| Formula | Symmetry | Case | Method | Remark | Result |
|---|---|---|---|---|---|
| monoclinic hafnium oxide | - | Ti_i defect, total spin moment of 0 μB in the +2 charge state and 1 μB in the +1 charge state | r2SCAN | the spin is unsure; a lower electronic state was found; such values missed their lab check | lattice relaxation energy in charge state +2, starting from the relaxed structure of charge state +1 0.82 eV; mean number of phonons emitted (Huang–Rhys factor) on relaxing in charge state +2 from the charge +1 geometry 18; effective harmonic phonon energy of the q = +2 potential energy curve in the +2/+1 configuration coordinate diagram 36 meV; lattice relaxation energy in charge state +1, starting from the relaxed structure of charge state +2 0.79 eV; mean number of phonons emitted (Huang–Rhys factor) on relaxing in charge state +1 from the charge +2 geometry 18; effective harmonic phonon energy of the q = +1 potential energy curve in the +2/+1 configuration coordinate diagram 35 meV |
| beta-silicon nitride | - | As_Si defect, total magnetic moment 1 μB for q = 0 and 0 μB for q = -1, metastable configuration at q = -1 | HSE06 | one charge is never the lowest (negative U); such values missed their lab check | lattice relaxation energy in charge state 0, starting from the relaxed structure of charge state -1 1.45 eV; lattice relaxation energy in charge state -1, starting from the relaxed structure of charge state 0 1.27 eV |
| diamond cubic silicon | Fd-3m | Pd_Si defect, total spin moment of 0 μB in the +2 charge state and 1 μB in the +1 charge state | HISS | such values missed their lab check | lattice relaxation energy in charge state +2, starting from the relaxed structure of charge state +1 0.15 eV; mean number of phonons emitted (Huang–Rhys factor) on relaxing in charge state +2 from the charge +1 geometry 9.6; effective harmonic phonon energy of the q = +2 potential energy curve in the +2/+1 configuration coordinate diagram 16 meV; lattice relaxation energy in charge state +1, starting from the relaxed structure of charge state +2 0.16 eV; mean number of phonons emitted (Huang–Rhys factor) on relaxing in charge state +1 from the charge +2 geometry 9.7; effective harmonic phonon energy of the q = +1 potential energy curve in the +2/+1 configuration coordinate diagram 16 meV |
| low quartz (silica) | - | Os_Si defect, total spin moment of 2 μB in the -2 charge state and 3 μB in the -3 charge state | HISS | a lower electronic state was found; an unsure charge correction; such values missed their lab check | lattice relaxation energy in charge state -2, starting from the relaxed structure of charge state -3 1.56 eV; mean number of phonons emitted (Huang–Rhys factor) on relaxing in charge state -2 from the charge -3 geometry 49; effective harmonic phonon energy of the q = -2 potential energy curve in the -2/-3 configuration coordinate diagram 27 meV; lattice relaxation energy in charge state -3, starting from the relaxed structure of charge state -2 1.61 eV; mean number of phonons emitted (Huang–Rhys factor) on relaxing in charge state -3 from the charge -2 geometry 55; effective harmonic phonon energy of the q = -3 potential energy curve in the -2/-3 configuration coordinate diagram 25 meV |
| wurtzite GaN | P63mc | Ca on Ga's site next to interstitial H, net spin 1 μB at charge +1 and 0 μB at charge 0 | HSE06 | from an extrapolated curve; such values missed their lab check | lattice relaxation energy in charge state +1, starting from the relaxed structure of charge state 0 0.52 eV; mean number of phonons emitted (Huang–Rhys factor) on relaxing in charge state +1 from the charge 0 geometry 14 |
| 4H-silicon carbide | P63mc | vanadium-for-silicon substitution, Si_k site, net magnetic moment 1 μB when the charge is 0 and 2 μB when it is -1 | r2SCAN | such values missed their lab check | lattice relaxation energy in charge state 0, starting from the relaxed structure of charge state -1 0.33 eV; mean number of phonons emitted (Huang–Rhys factor) on relaxing in charge state 0 from the charge -1 geometry 3.8; effective harmonic phonon energy of the q = 0 potential energy curve in the 0/-1 configuration coordinate diagram 79 meV; lattice relaxation energy in charge state -1, starting from the relaxed structure of charge state 0 0.33 eV; mean number of phonons emitted (Huang–Rhys factor) on relaxing in charge state -1 from the charge 0 geometry 3.8; effective harmonic phonon energy of the q = -1 potential energy curve in the 0/-1 configuration coordinate diagram 78 meV |